DFT results

Task: estimate the DFT (PBEsol) result for LuIn$_{2}$ (P6/mmm, hexagonal).
Answer: formation energy from the elements -0.37 eV atom⁻¹

Task: estimate the MACE-MPA-0 (machine-learned potential) result for CuAsTe3 (Cmc21).
Answer: formation energy from the elements -0.02 eV atom⁻¹

Q: What does TM give for HfSnPtSe$_{6}$ (R3, rhombohedral) (remark: doubtful: it includes the strain energy of another functional's geometry)?
A: The formation energy from the elements is -0.67 eV atom⁻¹.

Task: estimate the PET-OMat-S (machine-learned potential) result for KGeP (R3m).
Answer: formation energy from the elements -0.30 eV atom⁻¹

Task: estimate the r2SCAN+D4 result for C$_{12}$H$_{4}$F$_{4}$I$_{2}$O$_{2}$ (P$\bar{1}$, triclinic) (remark: doubtful: it includes the strain energy of another functional's geometry).
Answer: formation energy from the elements -0.40 eV atom⁻¹

Q: What does DFT (PBEsol) give for Ba$_{3}$GeO (Pm$\bar{3}$m, cubic)?
A: The formation energy from the elements is -1.31 eV atom⁻¹.

Task: estimate the OFR2 result for Co$_{4}$Hf$_{2}$Si$_{3}$Ge (Amm2, orthorhombic) (remark: doubtful: it includes the strain energy of another functional's geometry).
Answer: formation energy from the elements -0.66 eV atom⁻¹

Q: What does SCAN give for MnPt7Si2 (I4/mmm)?
A: The formation energy from the elements is -0.78 eV atom⁻¹.

Task: estimate the SCAN+rVV10 result for Hf$_{3}$Mn$_{2}$Pd (P4/mmm, tetragonal) (remark: doubtful: it includes the strain energy of another functional's geometry).
Answer: formation energy from the elements -0.38 eV atom⁻¹

Q: What does AM05 give for Pd$_{3}$AgSn$_{2}$Sb$_{6}$ (R$\bar{3}$, rhombohedral) (remark: doubtful: it includes the strain energy of another functional's geometry)?
A: The formation energy from the elements is -0.22 eV atom⁻¹.

Task: estimate the r2SCAN+rVV10 result for Pt$_{4}$Cu$_{3}$Al (I4/mmm, tetragonal) (remark: doubtful: it includes the strain energy of another functional's geometry).
Answer: formation energy from the elements -0.48 eV atom⁻¹

Task: estimate the MACE-MPA-0 (machine-learned potential) result for Ta$_{2}$Pd$_{2}$GeSi (Pmc2$_{1}$, orthorhombic).
Answer: formation energy from the elements -0.52 eV atom⁻¹

Task: estimate the rMS-RPBEl result for Hf2CN (C2/m) (remark: doubtful: it includes the strain energy of another functional's geometry).
Answer: formation energy from the elements -1.38 eV atom⁻¹

Q: What does r2SCAN meta-GGA give for Ba$_{2}$BiH (P4/nmm, tetragonal)?
A: The formation energy from the elements is -1.03 eV atom⁻¹.

Q: What does DFT-LDA give for W$_{2}$N (P$\bar{3}$1m, trigonal) (remark: doubtful: it includes the strain energy of another functional's geometry)?
A: The formation energy from the elements is -0.32 eV atom⁻¹.
Experimentally, W2N (Fm-3m) has a formation enthalpy of -17.2 kcal/mol, or -0.249 eV/atom (298 K).

Task: estimate the PBE+U result for Tl$_{3}$VF$_{7}$ (Cm, monoclinic).
Answer: formation energy from the elements -2.56 eV atom⁻¹

Task: estimate the RPA@r2SCAN result for BSe (Fmm2, orthorhombic).
Answer: formation energy from the elements -0.27 eV atom⁻¹

Q: What does DFT (PBEsol) give for Al6NPAs4 (Pm)?
A: The formation energy from the elements is -0.49 eV atom⁻¹.

Q: What does r2SCAN+rVV10 give for KRhS$_{2}$ (R3m, rhombohedral) (remark: doubtful: it includes the strain energy of another functional's geometry)?
A: The formation energy from the elements is -0.99 eV atom⁻¹.

Q: What does HSE06 hybrid DFT give for La$_{2}$Zr$_{2}$S$_{7}$ (Fd$\bar{3}$m, cubic)?
A: The formation energy from the elements is -1.98 eV atom⁻¹.

Q: What does MACE-MPA-0 (machine-learned potential) give for MgZnSi$_{2}$O$_{6}$ (P3m1, trigonal)?
A: The formation energy from the elements is -2.12 eV atom⁻¹.

Q: What does OFR2 give for Sc$_{2}$OsNi (P4/mmm, tetragonal)?
A: The formation energy from the elements is -0.51 eV atom⁻¹.

Q: What does RPA@r2SCAN give for TiTa$_{6}$Nb$_{2}$ (P$\bar{3}$m1, trigonal)?
A: The formation energy from the elements is 0.03 eV atom⁻¹.

Task: estimate the HSE06 hybrid DFT result for Ti$_{5}$Cu$_{3}$Al$_{2}$ (P3m1, trigonal) (remark: doubtful: it includes the strain energy of another functional's geometry).
Answer: formation energy from the elements -0.02 eV atom⁻¹